Compound	Case	Theory	Remark	Result
orthorhombic Pca2₁ Hf0.5Zr0.5O2	(011)-oriented film at 0% epitaxial strain, biaxial, one Hf16Zr16O64 special quasirandom structure, uniform switching through the Pbcm phase, oxygen ions passing through the cation planes	HSE06 on r²SCAN+rVV10 geometries	-	theoretical bandgap (at the transition state) 5.72 eV
P42/nmc tetragonal HfO2:C (1.56% of anion sites) with charge-compensating V_O (1.56% of O sites)	relaxed lattice, Hf32CO62 simulation cell	HSE06 on r²SCAN+rVV10 geometries	not checked against measurements; the tetragonal cell is distorted, and is tetragonal only on average	theoretical bandgap (counting any defect levels) 4.42 eV
Hf-substituted perovskite BaZrO3 (6 Hf on Zr sites per 8 formula units)	one SQS realization, zero-stress geometry, s.g. P4/mmm	DD-PBE0 on r²SCAN+rVV10 geometries	not checked against measurements	theoretical bandgap 5.40 eV
wurtzite Zn0.67Mg0.33O with 4.17% Sr on the cation sublattice	σ = 0, Zn30Mg16Sr2O48 SQS (one configuration), lowest path found for P reversal of 48 f.u., no constraint on the path	HSE06 on r²SCAN+rVV10 geometries	-	theoretical bandgap (at the transition state) 3.39 eV
strontium-doped HfO2, monoclinic P21/c polymorph, 6.25% cation-site substitution, 3.12% of O sites vacant as compensation	epitaxially strained to the (001) plane of the polar phase at -2% biaxial strain, in its own lowest-energy orientation, single Hf30Sr2O62 SQS	r²SCAN	not checked against measurements	theoretical bandgap (counting any defect levels) 4.11 eV
Mn-substituted ZnO in the layered hexagonal phase, kept flat, with Mn at 16.7% cation-site occupancy	fully relaxed Zn40Mn8O48 supercell, one special quasi-random structure	r²SCAN	the same calculation in HSE06 missed its lab check; a structure has almost no gap, so the k-mesh may be too coarse	theoretical bandgap (counting any defect levels) 0.00 eV
HfO2 + 6.25 at.% Nd (cation basis), orthorhombic Pbca, antipolar, with 1.56% of O sites empty to balance the dopant charge	epitaxially strained to the (111) plane of the polar phase at -2% biaxial strain, in its own lowest-energy orientation, single Hf30Nd2O63 SQS	r²SCAN	not checked against measurements; 4f levels left out	theoretical bandgap (counting any defect levels) 3.92 eV
wurtzite AlN with 8.33% Sr and 8.33% Hf on the cation sublattice	fully relaxed Al40Sr4Hf4N48 supercell, one special quasi-random structure	HSE06 on r²SCAN+rVV10 geometries	this method missed its lab check	theoretical bandgap (counting any defect levels) 3.54 eV
P42/nmc tetragonal HfO2 containing 9.38% gallium and 9.38% vanadium on the metal sites	fully relaxed Hf26Ga3V3O64 supercell, one special quasi-random structure	HSE06	not checked against measurements; the tetragonal cell is distorted, and is tetragonal only on average	theoretical bandgap (counting any defect levels) 3.76 eV